According to r2SCAN+rVV10, the reaction [CH3S]* + Mo(CO)6 → [CH3S]Mo(CO)5* + CO at a full inhibitor layer of methanethiol (bound by MeSH → CH3S* + ½ H2; 8.1 per nm²) on bare tungsten(110) (slab cell with a surface area of 1.48 nm²) (remark: not checked against measurements; a product has no bond to the surface, and might desorb) has a reaction energy (from the separated reactants to the adsorbed products) of 1.21 eV and a reaction energy (from the separated reactants to the separated products) of 1.41 eV.
According to r2SCAN meta-GGA, near-interface V_Ge in a SiO2/Si0.75Ge0.25(001) stack (Si0.75Ge0.25 strained to the Si lattice) (distance into Si0.75Ge0.25 from interface 1: 7.7 Å, first coordination shell of 1 Ge and 3 Si) (remark: one site in one model; shallow levels aren't counted) has a stable charge with the Fermi level at the VBM of Si0.75Ge0.25 of 0.00 e and a stable charge with the Fermi level at the CBM of Si0.75Ge0.25 of -2 e.
According to LAK, TaH2 (space group No. 225) (at the r2SCAN equilibrium geometry) has a ballistic conductance per area (across the (001) plane) of 1.07 ×10¹⁵ S/m², a ballistic conductance per area (across the (110) plane) of 1.03 ×10¹⁵ S/m² and a ballistic conductance per area (across the (111) plane) of 1.04 ×10¹⁵ S/m².
According to transition-state theory with Eckart tunneling on CCSD(T)//ωB97X-D3(BJ), the gas-phase ligand-exchange reaction SiH2Cl2 + AlCl3 → SiHCl3 + AlHCl2 (remark: not checked against measurements) has a log10 of the rate constant in cm³ molecule⁻¹ s⁻¹ (100 °C, high-pressure limit) of -25.4, a log10 of the rate constant in cm³ molecule⁻¹ s⁻¹ (200 °C, high-pressure limit) of -23.2, a log10 of the rate constant in cm³ molecule⁻¹ s⁻¹ (300 °C, high-pressure limit) of -21.7 and a log10 of the rate constant in cm³ molecule⁻¹ s⁻¹ (400 °C, high-pressure limit) of -20.7.
At the r2SCAN + T-matrix and Boltzmann transport level, thallium at a substitutional site in diamond cubic Si (defect charge -1, carrier-phonon scattering not included) (remark: this method missed its lab check on dopants that give free carriers; rough, as it's largely extrapolated to long waves) shows a lattice thermal conductivity at 300 K (1e21 defects/cm³) of 15.9 W/(m K).
According to rev-vdW-DF2, Ti(OMe)4 adsorbed on bare TiN(100) (coverage 0.86 per nm², intact) has a shortest bond from adsorbate Ti to surface N of 1.90 Å.
At the r2SCAN ΔSCF on r2SCAN+rVV10 geometries level, a C atom (in C7H9Ru; bonded to 3 C and Ru) of the adsorbed product of the step O-H* + Ru(EtCp)(dmpd) → O-Ru(EtCp)* + Hdmpd (dmpd = 2,4-dimethylpentadienyl) on hydroxylated monoclinic HfO2(-111), with 2.3 terminal OH and 2.3 bridging OH per nm² (coverage 0.76 per nm²) (remark: not checked against measurements; the product may have lower forms) shows a core-level C 1s binding-energy shift (relative to C bonded to 3 C and Ru in gaseous Ru(EtCp)(dmpd), 1.42, 1.43, 1.50 and 2.23 Å from its heavy neighbours) of 0.04 eV, an initial-state part of the C 1s shift (relative to C bonded to 3 C and Ru in gaseous Ru(EtCp)(dmpd), 1.42, 1.43, 1.50 and 2.23 Å from its heavy neighbours) of 0.91 eV and a final-state (screening) part of the C 1s shift (relative to C bonded to 3 C and Ru in gaseous Ru(EtCp)(dmpd), 1.42, 1.43, 1.50 and 2.23 Å from its heavy neighbours) of -0.87 eV.
At the LC-ωPBE-D3(BJ)/SMD//B3LYP-D4 level, the aqueous cleavage of the Si-H bond of Si(SiH3)(OH)2-H (a cluster model of silicon) by HF (3 further explicit waters, etchant at 1 mol/L, associative path) (remark: this method missed its lab check) shows a Gibbs energy barrier at 25 °C (largest rise from the reactants or any minimum reached first) of 68.3 kJ/mol and a log10 of the Eyring rate per bond in s⁻¹ (25 °C, 1 mol/L of etchant) of 0.8.
At the r2SCAN+rVV10 level, the reaction CoCp(CO)2 → Co(C5H5)(CO)* + CO* (dissociative adsorption) on adsorbate-free Ir(111) (lateral cell area of 1.02 nm²) (remark: this method missed its lab check on barriers; a lower path may exist; no saddle was found) shows an activation barrier (from the start of the path) of 0.00 eV.
At the optB86b-vdW on r2SCAN geometries level, tungsten diffusion by exchange with a vacancy in RuTi (space group No. 221) (at a Ti lattice site with a paired Ti vacancy, rich limits bounded by the pure elements or by spontaneously forming vacancies, no competing compounds included) (remark: the same calculation in r2SCAN missed its lab check; diffusion in real samples may be far faster) shows an activation energy of diffusion with equilibrium vacancies (Ru-rich) of 5.31 eV and an activation energy of diffusion with equilibrium vacancies (Ti-rich) of 6.84 eV.
At the r2SCAN meta-GGA level, polar orthorhombic (Pca21) Hf0.5Zr0.5O2 with Sm on 6.25% of the cation sites and compensating vacancies on 1.56% of the O sites (stress-free, one quasi-random Hf15Zr15Sm2O63 cell, single domain, axis 1 the long one and 3 along the polarization as counted from fluorite) (remark: not checked against measurements) shows an elastic constant C44 of 85 GPa, an elastic constant C55 of 76 GPa and an elastic constant C66 of 111 GPa.
According to r2SCAN+rVV10, the reaction O-H* + SiMe3(NC4H8) → O-SiMe3* + pyrrolidine (first ligand exchange) on amorphous SiO2 with 4.1 OH groups per square nanometer (lateral cell area of 1.45 nm²) (remark: one patch of a glass that a learned potential made; the saddle covers only part of the step) has a H-N distance at the transition state (a bond that the reaction forms) of 1.02 Å, a Si-O distance at the transition state (a bond that the reaction forms) of 1.88 Å, a O-H distance at the transition state (a bond that the reaction breaks) of 2.13 Å, a Si-N distance at the transition state (a bond that the reaction breaks) of 2.05 Å and a lower bound on the transition state's imaginary frequency of 50 cm-1.
At the HISS level, near-interfacial V_O in an amorphous HfO2/InGa3Zn2O8 bilayer, both layers amorphous (6.3 Å into the amorphous InGa3Zn2O8 from interface 1, total charge +2, reaction: H in the O vacancy + H on a nearby anion → the vacancy + H2) (remark: one path at one site in one model; the H2 is bound to the site; the end is hardly a minimum; not checked against measurements) shows a reaction energy (final less initial state) of 1.33 eV.
At the r2SCAN meta-GGA level, an O atom (bonded to 1 Ga and 2 Zn at 1.81 to 1.91 Å) in InGaZnO4 (amorphous, low density, 4.75 g/cm³) (defect-free, melt-quenched sample 1) (remark: such values missed their lab check; a learned potential made the glass) shows a quadrupole coupling C_Q of ¹⁷O of 5.60 MHz and a field-gradient asymmetry η of 0.48.
According to ωB97X-D3(BJ), gaseous HfF4(CO)⁺ (doublet, in loosely held pieces, cation of: carbonyltetrafluorohafnium) (remark: DFT may falsely share the charge between the ion's pieces) has a Hirshfeld charge on the Hf atom of 1.23 e, a least positive Hirshfeld charge on one F atom of -0.21 e, a most positive Hirshfeld charge on one F atom of -0.03 e, a Hirshfeld spin population on the Hf atom of 0.02, a lowest Hirshfeld spin population on one F atom of 0.00 and a highest Hirshfeld spin population on one F atom of 0.23.
At the ωB97M-V//ωB97X-D3(BJ) level, the gas-phase dissociation WO2(NMe2)2⁻ → WO(NMe2)2 + O⁻ (remark: not checked against measurements) shows a dissociation energy at 0 K of 6.18 eV.
According to harmonic transition-state theory on r2SCAN+rVV10//rev-vdW-DF2, CHNH* dissociation to CNH* + H* on the CoAl(110) surface exposing both Al and Co (remark: the same calculation in rev-vdW-DF2 missed its lab check on barriers; the slab's lower magnetic state isn't used) has a log10 of the forward rate constant in s⁻¹ (200 °C) of 3.4, a log10 of the forward rate constant in s⁻¹ (300 °C) of 5.1, a log10 of the forward rate constant in s⁻¹ (400 °C) of 6.4 and a log10 of the backward rate constant in s⁻¹ (300 °C, per site at unit coverages) of 1.8.
At the harmonic transition-state theory on r2SCAN+rVV10//rev-vdW-DF2 level, the reaction NH3* + F* → NH2* + HF* on Si-terminated NiSi2(111) (remark: the same calculation in rev-vdW-DF2 missed its lab check on barriers; no saddle was found on the path) shows a log10 of the forward rate constant in s⁻¹ (200 °C, per site at unit coverages) of -0.4, a log10 of the forward rate constant in s⁻¹ (300 °C, per site at unit coverages) of 2.4 and a log10 of the forward rate constant in s⁻¹ (400 °C, per site at unit coverages) of 4.3.
According to r2SCAN+rVV10//rev-vdW-DF2, AlH(CH3)Br(ads) → AlHBr(ads) + CH3(ads) on Al3Ti(110) with Al termination (remark: this method puts whole depositions too far uphill) has a reaction energy (each species adsorbed separately) of 0.50 eV.
According to r2SCAN with semicore states, an O atom (bonded to 1 In and 2 Ga at 1.92 to 2.09 Å) in amorphous In-Ga-O with In:Ga = 1:2 (defect-free, melt-quenched sample 1) (remark: such values missed their lab check; a learned potential made the glass) has a quadrupole coupling C_Q of ¹⁷O of 3.77 MHz.
According to rev-vdW-DF2, the reaction Si2H6* + Br* → SiH3SiH2* + HBr* on Si-terminated C54-TiSi2(111) precovered with 8.8 Br per nm² (lateral cell area: 1.36 nm²) (remark: the layer has a lower arrangement that the search missed; the barrier may be too high, as the path starts above the reactants' lowest state; the surface itself rearranges; the layer rearranges into a lower form than its reference; the search may have missed a lower arrangement of the layer; may include a further rebuilding of the surface; the layer is metastable) has a Si-H distance in the transition state (breaking bond) of 2.02 Å, a H-Br distance in the transition state (forming bond) of 1.61 Å, a magnitude of the transition state's imaginary frequency (rigid slab) of 204 cm-1, a net Bader charge on the adsorbate in the transition state of -0.14 e and a zero-point correction to the forward barrier of -0.09 eV.
At the transition-state theory on ωB97M(2)//PBE0-D3(BJ) level, the gas-phase reaction Hf(vinyl)(NMe2)3 → HfH(NMe2)3 + C2H2 (remark: not checked against measurements) shows a log10 of the high-pressure rate constant in s⁻¹ (200 °C) of -8.8, a log10 of the high-pressure rate constant in s⁻¹ (300 °C) of -4.9 and a log10 of the high-pressure rate constant in s⁻¹ (400 °C) of -2.2.
According to PBE0-D3(BJ)//ωB97X-D3(BJ), the electron-capture-induced dissociation of vapor-phase Os(OH) into OH and Os⁻ (remark: not checked against measurements) has a thermochemical threshold energy at 0 K of 2.69 eV.
According to r2SCAN + spin-orbit coupling + Boltzmann transport with a constant mean free path, LaNi4Si (space group Cmmm) (r2SCAN structure, axes c < a < b) (remark: not checked against measurements) has a transverse orbital magnetoresistance Δρ/ρ (averaged over three axes, with field times mean free path at 100 T nm) of 1.4 %, a transverse orbital magnetoresistance Δρ/ρ (averaged over three axes, with field times mean free path at 1000 T nm) of 41 %, a longitudinal orbital magnetoresistance Δρ/ρ (averaged over three axes, with field times mean free path at 100 T nm) of 0.89 % and a longitudinal orbital magnetoresistance Δρ/ρ (averaged over three axes, with field times mean free path at 1000 T nm) of 24 %.
According to r2SCAN+rVV10, Mo on As's site in As2Se3 (space group C2/m) (on the 4i site with 6 Se neighbours at a mean 2.68 Å) (remark: the spin is unsure; this charge state isn't settled) has a local moment on the Mo atom (charge +1, in its PAW sphere) of 1.78 μB, a local moment on the Mo atom (charge 0, in its PAW sphere) of 2.33 μB and a local moment on the Mo atom (charge -4, in its PAW sphere) of 1.01 μB.
According to B2GP-PLYP-D3(BJ)//ωB97X-D3(BJ), the gas-phase dissociative ionization e⁻ + Ru(MeCp)(dmpd) → Ru(dmpd)⁺ + MeCp + 2 e⁻ (dmpd: 2,4-dimethylpentadienyl) (remark: not checked against measurements) has a thermochemical threshold energy at 0 K of 11.20 eV.
At the r2SCAN + T-matrix and Boltzmann transport level, oxygen at a substitutional site in diamond (C) (1×10²⁰ cm⁻³ of defects in the +2 charge state, neglecting phonon-carrier scattering) (remark: this method missed its lab check on dopants that give free carriers) shows a lattice thermal conductivity at 300 K (with only the defect's mass change) of 1990 W/(m K) and a lattice thermal conductivity at 300 K (with only the defect's force-constant change) of 830 W/(m K).
At the HSE06 hybrid DFT level, B on Ga's site in CuAu-ordered GaAlAs2 (space group P-4m2) (an ordered alloy) shows a distance from the B atom to its nearest neighbour, As (charge 0) of 2.16 Å and a displacement of the B atom from the lattice site (charge 0) of 0.01 Å.
At the rev-vdW-DF2//r2SCAN+rVV10 level, the reaction [C4H9S]* + Hf(NMe2)4 → NMe2* + [C4H9S]Hf(NMe2)3 (Hf(NMe2)4 = tetrakis(dimethylamido)hafnium) at a full inhibitor layer of butanethiol (bound by BuSH → C4H9S* + ½ H2; 5.6 per nm²), less one molecule per cell, on bare copper(110) (slab cell with a surface area of 1.08 nm²) (remark: not checked against measurements; a surface atom is drawn up, over an unknown barrier) shows a reaction energy (from the separated reactants to the separated products) of 1.99 eV.
At the rev-vdW-DF2 level, SiClOCH3 adsorbate on TaSi2(10-12), Si-terminated (remark: this method missed its lab check) shows a formation energy (against CH4(g), H2O(g), SiH4(g), HCl(g) and H2(g)) of -1.32 eV.
At the r2SCAN meta-GGA level, Mo-Si divacancy in Mo5Si3 (space group No. 140) (remark: not checked against measurements; a lower path may exist) shows a migration volume (along c) of -0.7 Å³, a Vineyard attempt frequency (along c) of 200 THz and a magnitude of the saddle's imaginary frequency (along c) of 3.7 THz.
At the r2SCAN + Boltzmann transport with a constant mean free path level, Ca3Ag2Al7 (space group No. 166) (at the r2SCAN equilibrium geometry) (remark: not checked against measurements) shows a transverse orbital magnetoresistance Δρ/ρ (averaged over three axes, with field times mean free path at 100 T nm) of 3.0 %, a transverse orbital magnetoresistance Δρ/ρ (averaged over three axes, with field times mean free path at 1000 T nm) of 60 %, a longitudinal orbital magnetoresistance Δρ/ρ (averaged over three axes, with field times mean free path at 100 T nm) of 1.2 % and a longitudinal orbital magnetoresistance Δρ/ρ (averaged over three axes, with field times mean free path at 1000 T nm) of 19 %.